Within r2SCAN, CaZn6Ga2 [P4/mmm] is found to have a main component V_zz of the EFG tensor at Ca of 0.92 ×10²¹ V/m², a Ca quadrupolar asymmetry parameter η_Q of 0.00, a modulus of the calcium nuclear quadrupole coupling e²Qq/h of 0.907 MHz, a highest ν_NQR(Ca) of 0.194 MHz, a main component V_zz of the EFG tensor at Ga of 3.06 ×10²¹ V/m² and a Ga quadrupolar asymmetry parameter η_Q of 0.00.

Rb4OSe [Fddd] was studied in r2SCAN+rVV10, where its main component V_zz of the EFG tensor at Rb equals -5.35 ×10²¹ V/m², its Rb quadrupolar asymmetry parameter η_Q equals 0.35, its modulus of the rubidium nuclear quadrupole coupling e²Qq/h equals 17.3 MHz, its highest ν_NQR(Rb) equals 8.81 MHz, its main component V_zz of the EFG tensor at O equals 3.61 ×10²¹ V/m² and its O quadrupolar asymmetry parameter η_Q equals 0.46.